{"compound": "tetragonal Sc4AsS3", "space_group": "I4/mmm", "system": "(100) surface plane, top layer Sc4AsS3, then Sc4AsS3", "method": "DFT (r2SCAN)", "work function φ [eV]": 3.0}
{"compound": "cubic ZnAg2Mg", "space_group": "Fm-3m", "system": "(100) surface plane, top layer half a plane of Ag, then MgZn", "method": "DFT (r2SCAN)", "work function φ [eV]": 4.1}
{"compound": "orthorhombic Zn2La", "space_group": "Imma", "system": "(101) surface plane, top layer La, then La", "method": "DFT (r2SCAN)", "work function φ [eV]": 2.5}
{"compound": "hexagonal GaSr6N5", "space_group": "P6_3/mcm", "system": "(0001) surface plane, top layer half a plane of Sr, then 2 N", "method": "DFT (r2SCAN)", "remark": "The ionisation energy lies outside the usual range, so it may be wrong", "work function φ [eV]": 2.3}
{"compound": "cubic AlZr3", "space_group": "Pm-3m", "system": "(100) surface plane, top layer ZrAl, then 2 Zr", "method": "DFT (r2SCAN)", "work function φ [eV]": 3.4}
{"compound": "orthorhombic Pd3CaP", "space_group": "Aea2", "system": "(111) surface plane, top layer P, then Pd", "method": "DFT (r2SCAN)", "work function φ [eV]": 4.5}
{"compound": "rhombohedral SnZnSbAs", "space_group": "R3m", "system": "(10-11) surface plane, top layer half a plane of Zn, then Sb", "method": "r2SCAN+rVV10", "work function φ [eV]": 4.5}
{"compound": "Nb2RhPt", "space_group": "I4/mmm", "system": "(001) surface, ending in RhPt over 2 Nb", "method": "DFT (r2SCAN)", "work function φ [eV]": 4.5}